First-principles data

compound & case & functional & remark & result \\
\hline
amorphous InGaZnO4 (a-InGaZnO4) & O atom (of a hydroxyl; neighbours Zn at 1.91 Å (which has 3 O), In at 2.11 Å (6 O), Zn at 2.40 Å (5 O); H at 0.998 Å; 1.0 Å from the defect) at interstitial H (charge -1; as a hydroxyl; nearest metals Zn at 2.2 Å, Zn at 2.4 Å, In at 2.8 Å, Ga at 2.9 Å and Zn at 3.1 Å) & DFT (r2SCAN) & not checked against measurements; a learned potential made the glass; metals trap two of the electrons, and in HSE06 such forms are almost never as stable as charge +1; includes a lasting rearrangement of the glass; without the cell's charged background, about 0.2 eV higher per unit of positive charge; with the core hole its sign may differ & initial-state O 1s binding-energy shift (relative to its element's mean in the defect-free film) 0.23 eV; initial-state O 1s binding-energy shift (relative to the same atom without the defect) 1.25 eV \\
gas-phase reaction LiH → Li + H & - & PBE0-D3(BJ) & not checked against measurements & bond dissociation enthalpy at 298 K 216.2 kJ/mol; reaction entropy at 298 K and 1 bar 83 J/(mol K) \\
InGaZnO4 (space group R3m) doped with 3.1×10²¹ cm⁻³ Si on 25% of the Ga sites & crystalline, Ga and Zn in distinct layers, ordered neutral dopants, lattice constants fixed at pristine r2SCAN values, SOC neglected & HSE06 on r2SCAN geometries & not checked against measurements & number of free electrons per dopant 1; calculated band gap of the undoped host 2.996 eV \\
amorphous HfO2 with 6.7 OH per nm² & Cl atom (bonded to Hf; accepting an H bond from O; one of 3 alike) of intact adsorbed HfCl4, coverage 0.84 per nm² & PBEsol ΔSCF on r2SCAN+rVV10 geometries & its lab check passed, but had no case like this; one small patch, and a learned potential made the glass & core-level Cl 2p3/2 binding energy (from the vacuum level of the adsorbate-free surface, calibrated to one measured line) 203.08 eV \\
bare anatase TiO2(101) & surface Ti atom (bonded to 5 O, and to Cl of the adsorbate; 0.7 Å below the adsorbate-free surface's top heavy atom; one of 3 alike) beside the adsorbed product of the step HfCl4 → HfCl3* + Cl*, coverage 0.86 per nm² & HSE06 ΔSCF on r2SCAN+rVV10 geometries & its lab check passed, but had no case like this; the product may have lower forms; less sure, as electrons probably drifted into a level that the hole pulls down; less sure for a transition metal in a compound & core-level Ti 2p3/2 binding-energy shift (relative to the substrate's own line) 0.02 eV \\
(101) face of alpha-cristobalite SiO2 carrying 4.9 hydroxyls per square nanometre as single silanols & C atom (in C2H8HfInO3; bonded to 3 H and In; one of 2 alike) of the adsorbed product of the step Hf-O-H* + InMe3 → Hf-O-InMe2* + CH4 (earlier: HfCl4 binds at O-H and loses Cl as HCl, then H2O replaces the grafted group's Cl with OH, releasing HCl (three times)), surface coverage 0.61 nm⁻² & r2SCAN on r2SCAN+rVV10 geometries & the product may have lower forms & Bader charge of C (ground state) -0.29 e; Bader charge of C (with the core hole, counting its charge) -1.19 e; adsorbate's gain of Bader electrons with the core hole (which overstates the charge transfer) 0.07; range of the initial-state C 1s shifts over the like atoms (highest less lowest) 0.16 eV \\
gas-phase dissociation Co(CO)2(NO)(NCMe)⁺ → Co(CO)2(NCMe)⁺ + NO & NCMe: acetonitrile & ωB97M-V//ωB97X-D3(BJ) & not checked against measurements; spin-contaminated & dissociation energy at 0 K 0.73 eV \\
5-atom ruthenium nucleus on the clean RuAl(110) surface & no reaction with the surface & DFT-PBEsol & the same calculation in r2SCAN+rVV10 missed its lab check & energy of the heaped or upright form less the flat-lying form 0.81 eV \\
Al-for-Si substitution at the Σ11 (113)[1-10] symmetric tilt grain boundary in cubic fluorite-type NiSi2 & one segregated atom for every 0.72 nm² of boundary & DFT (r2SCAN) & not checked against measurements & segregation energy from a substitutional site in bulk NiSi2 (negative if bound) (most stable site) 0.13 eV \\
excess Ga atom dissolved in OSG (SiCOH) with 1 methyl : 3 Si & E_F at midgap & r2SCAN+rVV10 on r2SCAN geometries & not checked against measurements; the glass is a bond-switching model & most stable charge state 1 e \\
w-ZnO:Sr with Sr at 4.17% of cation sites & relaxed lattice parameters and positions (zero stress), one Zn46Sr2O48 SQS, no configurational averaging & r2SCAN+rVV10 & - & effective coordination number of Zn 4.0; mean bond length of Zn 1.970 Å; effective coordination number of Sr 4.0; mean bond length of Sr 2.331 Å; effective coordination number of O 3.9; mean bond length of O 1.973 Å \\
F on O's site in amorphous Ga-Zn oxide (Ga:Zn = 1:5) & at an O site originally bonded to Zn at 1.90 Å, Zn at 1.95 Å, Zn at 1.99 Å, Zn at 2.06 Å & HSE06 (relaxed in HSE06) & a learned potential made the glass; not checked against measurements; one site in one model & reaction energy of filling the O vacancy (negative if favourable) (from ½F2, charge 0 when empty and +1 when filled, Fermi level at the conduction band minimum) -3.91 eV; reaction energy of filling the O vacancy (negative if favourable) (from ½F2, charge +2 when empty and +1 when filled, Fermi level at the conduction band minimum) -4.55 eV \\
hydrogen-free a-SiOC containing 9 at.% carbon (Si42C10O64 cell) & reaction Si-C + H2O → Si-OH + H-C of one molecule with one Si-C bond, at one 1.87 Å bond picked as typical, with the attacked Si bonded to 2 O and 2 C, and the leaving C to 4 Si at angles of 101°, 105° and 127° to the bond, before the molecule comes & r2SCAN+rVV10 & the glass is a bond-switching model & Bader charge of the attacked Si 3.01 e; Bader charge of the leaving C -2.78 e \\
initially bare bixbyite In2O3(111) surface at hydrogen coverage of 6.8 atoms nm⁻² & 1.78 nm² surface cell & r2SCAN+rVV10 & a rebuilt layer, which a real surface needn't reach; electrons probably enter the slab's conduction band, so it's sensitive to the cell and method; from a provisional projection & mean H-O ICOHP (added H bonded to 1 O) -9.28 eV; mean H-O bond order ICOBI (added H bonded to 1 O) 0.81 \\
Ru(0001) surface with a 1/4 ML p(2×2) oxygen adlayer in hcp hollow sites & Hf atom (bonded to 4 Cl, and to O of the surface) of intact adsorbed HfCl4, surface coverage 0.99 nm⁻² & PBEsol ΔSCF on r2SCAN+rVV10 geometries & not checked against measurements; less sure for a transition metal in a compound & core-level Hf 4f7/2 binding-energy shift (relative to Hf bonded to 4 Cl in gaseous HfCl4, after adding the adsorbate-free surface's work function) -2.67 eV \\
free-standing α-Ga2O3 in the corundum structure (R-3c, (0001) slab, thickness = 6 cation layers) & indexed in a 5.0 × 5.0 × 13.4 Å basis, double-sided HF adsorption, 1 per side per 22 Å² cell & r2SCAN on r2SCAN+rVV10 geometries & not checked against measurements; sensitive to the arrangement of H & magnitude of the difference between its faces' vacuum levels 0.00 eV \\